First-principles data

compound  symmetry  case  method  remark  result
vacancy-compensated Mg-doped Pca2₁ ZrO2, Mg on 3.12% of cation sites and vacancies on 1.56% of O sites  -  (001) film, -3% biaxial strain, Zr31MgO63 SQS cell, single domain, axis 1 = long axis, axis 3 ∥ P (fluorite reference)  r2SCAN+rVV10  not checked against measurements; functionals disagree widely  piezoelectric tensor component e33 -0.28 C/m²
free pair of neutral carbon and ruthenium atoms  -  lowest state found, referenced to the free atoms  scalar-relativistic r2SCAN  not checked against measurements  pair potential V(r) at r = 0.45 Å 737.0 eV; pair potential V(r) at r = 0.5 Å 545.8 eV; pair potential V(r) at r = 0.6 Å 310.5 eV; pair potential V(r) at r = 0.7 Å 176.2 eV; pair potential V(r) at r = 0.8 Å 96.52 eV; pair potential V(r) at r = 0.9 Å 50.91 eV
alpha-quartz SiO2  -  F-Zr pair (F_O–Zr_Si), charge +1, atom: Zr with 6 O at 1.90 to 2.83 Å, part of the defect  r2SCAN ΔSCF  such values missed their lab check, which had only other elements  Zr 3d XPS chemical shift vs. Zr on the Si site (q = 0) 1.59 eV; initial-state term of ΔEB(Zr 3d) (reference: Zr on the Si site, defect charge 0) 1.74 eV; core-hole screening contribution to the Zr 3d binding-energy shift with respect to substitutional Zr_Si with charge 0 -0.15 eV
the gas-phase dissociative ionization e⁻ + Si(iBu)F3 → Si(iBu)F2⁺ + F + 2 e⁻  -  -  PBE0-D3(BJ)//ωB97X-D3(BJ)  not checked against measurements  thermochemical onset at 0 K 13.82 eV
Mn→Al substitution (Mn in place of Al) at the Σ3 (111)[1-10] symmetric tilt GB in CsCl-structure RhAl  -  Al-site substitution at the loosest site, GB area per solute 0.61 nm²  r2SCAN  not checked against measurements  segregation energy from substitutional solution in the RhAl bulk (negative when the solute is bound) 0.12 eV
(001)-oriented ferroelectric KNbO3 film (P4mm) sandwiched between short-circuited ruthenium-terminated RuAl(001) electrodes  -  NbO2-terminated film of 17 cation planes, RuAl electrodes (CsCl structure) coherently strained to the film, sharp interfaces, monodomain  r2SCAN+rVV10  not checked against measurements; the electrode is strained by up to 5.8%  εzz at the film center (relative to bulk at the same in-plane lattice) -0.8 %
InGaZnO4  P2/m  Pt on Ga's site, Ga and Zn ordered in rows, charge +2, spin 1/2, about C1 symmetry, nucleus: Ga with 5 O at 1.85 to 2.17 Å, 3.42 Å from the atom with the most spin  DD-PBE0 on HSE06 geometries  -  ⁶⁹Ga quadrupolar coupling constant CQ 22.5 MHz; net spin within the atom's Voronoi cell 0.008 electrons
one N atom replacing one O atom in amorphous In-Ga oxide (In:Ga atomic ratio 1:2)  -  O site with Ga–O bonds of 1.85 and 2.21 Å and In–O bonds of 2.12 and 2.19 Å before substitution  HISS  a learned potential made the glass; not checked against measurements, and a related check on crystals missed; one site in one model  reaction energy ΔE for V_O (charge 0) + ½N2 → filled site (charge -1) with EF at the conduction band minimum (negative if favourable) -1.73 eV; reaction energy ΔE for V_O (charge +2) + ½N2 → filled site (charge -1) with EF at the conduction band minimum (negative if favourable) -3.34 eV
acetylacetone (enol) adsorbed on bare W(110)  -  molecularly adsorbed at 0.88 per nm²  vdW-DF2  the same calculation in r2SCAN+rVV10 missed its lab check  adsorption energy (negative if bound) -1.48 eV
amorphous In-Ga oxide (In:Ga = 1:5)  -  O atom (neighbours Ga at 1.85 Å (which has 3 O), Ga at 1.86 Å (4 O), Ga at 1.97 Å (5 O); 2.99 Å from the defect) at an O vacancy (charge +1; the missing O was bonded to 4 Ga; nearest metals Ga at 1.9 Å, Ga at 2.2 Å, Ga at 2.3 Å, Ga at 2.4 Å and Ga at 3.5 Å)  LAK on r2SCAN geometries  a learned potential made the glass; it may ionize in a larger cell; this form is never the stable one in HSE06  local s spin magnetization inside the PAW sphere 0.007 electrons; on-site p spin magnetisation within the PAW radius 0.036 electrons
the aqueous cleavage of the Si-Sn bond of SiF3-SnH3 (a cluster model of SiGeSn) by OH⁻  -  3 further explicit waters, etchant at 1 mol/L, associative path  ωB97M-V/SMD//B3LYP-D4  this method missed its lab check; rough, as its top isn't a saddle  gas-phase electronic term ΔE‡_gas of the Gibbs energy of activation at 25 °C -41.5 kJ mol⁻¹; continuum solvation contribution to the Gibbs energy of activation at 25 °C 21.0 kJ mol⁻¹; vibrational zero-point term in the activation Gibbs energy at T = 25 °C 6.3 kJ mol⁻¹; thermal enthalpy component of the free energy barrier at 25 °C 2.7 kJ mol⁻¹; contribution of the entropy of activation to ΔG‡ at 25 °C (−TΔS‡) 47.3 kJ mol⁻¹
C vacancy near the SiO2/4H-SiC(0001) and (000-1) interfaces  -  Si-coordinated site (CN = 4) in 4H-SiC, d = 1.3 Å from interface 1, (0001) Si face in contact with SiO2  HSE06  one site in one model; the defect moves or rebonds away from this site; this method missed its lab check; includes rebonding  vertical charge transition level (charge +2 to +1) above the valence-band maximum of 4H-SiC 2.35 eV; structural relaxation energy after vertical charging, q = +2 to q = +1 0.86 eV; vertical charge transition level (charge +1 to +2) above the valence-band maximum of 4H-SiC 0.34 eV; structural relaxation energy after vertical charging, q = +1 to q = +2 1.15 eV; mass-weighted displacement ΔQ between charge states +2 and +1 6.4 amu^½ Å